We ran PBEsol+D3(BJ) on zincblende MgSe (+2.25% isotropic strain within the (111) plane) and found that its strain energy is 6.231 meV/atom and its average in-plane stress (tensile positive) is 1.815 GPa.
We ran PBEsol on Ga2Al3N5 (R3m) (-2.4% isotropic strain within the (0001) plane) and found that its strain energy is 19.57 meV/atom and its average in-plane stress (tensile positive) is -12.36 GPa.